{"compound": "an O vacancy near the interface of amorphous Al2O3 on bixbyite In2O3(001)", "system": "0.1 Å into the amorphous Al2O3 from interface 1", "method": "HISS", "remark": "one site in one model; a metastable level in HSE06; includes a wider rearrangement of the stack; the same calculation in HSE06 missed its lab check", "ε(+1/0) relative to the valence band maximum of bixbyite In2O3 [eV]": 2.99}